## H2POI3 (Cm)
optB86b-vdW results
density ρ: 3.98 g/cm^3
energy above the convex hull of competing phases: 79 meV per atom

## CsFe3O6 (P312)
r2SCAN+U results
volume per atom: 16.1 Å^3/atom

## CoZn (Fd-3m)
r2SCAN results
net spin moment: 0.00 μB/atom

## Li2HfN2 (P-3m1)
r2SCAN results
theoretical Eg^dir: 3.12 eV

## RbSrAs (P4/nmm)
r2SCAN+rVV10 results
heat of formation: -0.97 eV atom⁻¹

## CsBa3Ge24 (Fm-3m)
r2SCAN results
density ρ: 5.32 g/cm^3
cohesive energy Ec: 3.66 eV atom⁻¹
N(EF): 0.261 per eV per atom

## CrTeO3 (Pnma)
r2SCAN+U results
heat of formation: -1.45 eV atom⁻¹

## Li2MnCrO4 (C2/c)
HSE06 results
maximum atomic magnetic moment μ_max: 3.28 μB
saturation magnetisation μ_0M_s: 0.00 T
energy advantage of parallel spin alignment over the best alternative arrangement: -51 meV per magnetic atom